Calculated properties

At the r2SCAN level, wurtzite zinc selenide (P63mc, No. 186) shows a strongest Raman line of 202 cm-1, a strongest Raman line percent of area of 46, a strongest Raman line efficiency of 12 ×10⁻⁹ per cm per sr, a total Raman efficiency of 25 ×10⁻⁹ per cm per sr and a mean electronic permittivity of 6.30. Experiment gives ZnSe (cubic, F-43m) an electronic permittivity of 5.9.

At the r²SCAN and r²SCAN+rVV10 level, Ag2TeSe2S (Cc) (remark: signs depend on the cell's orientation) shows a Pockels coefficient (r33) of -19.1 pm/V, a Pockels coefficient (r31) of 12.6 pm/V, a Pockels coefficient (r23) of -9.41 pm/V, a Pockels coefficient (r13) of -9.40 pm/V, a Pockels coefficient (r53) of 7.81 pm/V and a Pockels coefficient (r42) of -7.24 pm/V.